First-principles data

According to DFT-LDA, TiHfZrTaSe8 [P2/m] (remark: doubtful: it includes the strain energy of another functional's geometry) has an energy relative to the composition-weighted average of TiHf2TaSe8 and TiZr2TaSe8 in their P2/m forms of 0.209 meV/atom.